{"compound": "pair of neutral In and Sn atoms in vacuum", "system": "lowest electronic state found, head-on collision, by centre-of-mass energy", "method": "scalar-relativistic r2SCAN", "remark": "not checked against measurements", "distance of closest approach (at 1000 eV) [Å]": 0.724, "distance of closest approach (at 3000 eV) [Å]": 0.524}
{"compound": "pair of neutral B and Ga atoms in vacuum", "system": "lowest electronic state found, head-on collision, by centre-of-mass energy", "method": "scalar-relativistic CCSD(T)", "remark": "not checked against measurements", "distance of closest approach (at 1000 eV) [Å]": 0.3322, "distance of closest approach (at 3000 eV) [Å]": 0.2029}
{"compound": "an isolated pair of neutral Ru and Pb atoms", "system": "lowest electronic state found, head-on collision, by centre-of-mass energy", "method": "scalar-relativistic MP2", "remark": "not checked against measurements; lacks spin-orbit coupling, which matters here; far from CCSD(T), as second order isn't enough", "distance of closest approach (at 1 eV) [Å]": 1.930, "distance of closest approach (at 3 eV) [Å]": 1.866, "distance of closest approach (at 10 eV) [Å]": 1.724}
{"compound": "pair of neutral Ar and Rb atoms in vacuum", "system": "lowest electronic state found, head-on collision, by centre-of-mass energy", "method": "scalar-relativistic ωB97M-V", "remark": "not checked against measurements", "distance of closest approach (at 1 eV) [Å]": 2.509, "distance of closest approach (at 3 eV) [Å]": 2.190, "distance of closest approach (at 10 eV) [Å]": 1.826, "distance of closest approach (at 30 eV) [Å]": 1.473, "distance of closest approach (at 100 eV) [Å]": 1.093, "distance of closest approach (at 300 eV) [Å]": 0.805}
{"compound": "an isolated pair of neutral As and W atoms", "system": "lowest electronic state found, head-on collision, by centre-of-mass energy", "method": "scalar-relativistic LDA", "remark": "not checked against measurements", "distance of closest approach (at 300 eV) [Å]": 0.896, "distance of closest approach (at 1000 eV) [Å]": 0.667, "distance of closest approach (at 3000 eV) [Å]": 0.4937}
{"compound": "pair of neutral Ti and V atoms in vacuum", "system": "lowest electronic state found, head-on collision, by centre-of-mass energy", "method": "scalar-relativistic ωB97M-V", "remark": "not checked against measurements", "distance of closest approach (at 1 eV) [Å]": 1.536, "distance of closest approach (at 3 eV) [Å]": 1.448, "distance of closest approach (at 10 eV) [Å]": 1.303, "distance of closest approach (at 30 eV) [Å]": 1.123, "distance of closest approach (at 100 eV) [Å]": 0.895, "distance of closest approach (at 300 eV) [Å]": 0.692}
{"compound": "neutral K atom interacting with a second neutral K atom in vacuum", "system": "lowest electronic state found, head-on collision, by centre-of-mass energy", "method": "scalar-relativistic CCSD(T)", "remark": "not checked against measurements", "distance of closest approach (at 1 eV) [Å]": 2.414, "distance of closest approach (at 3 eV) [Å]": 2.082, "distance of closest approach (at 10 eV) [Å]": 1.716, "distance of closest approach (at 30 eV) [Å]": 1.374, "distance of closest approach (at 100 eV) [Å]": 0.994, "distance of closest approach (at 300 eV) [Å]": 0.729}
{"compound": "pair of neutral B and Pd atoms in vacuum", "system": "lowest electronic state found, head-on collision, by centre-of-mass energy", "method": "scalar-relativistic CCSD(T)", "remark": "not checked against measurements", "distance of closest approach (at 3000 eV) [Å]": 0.245}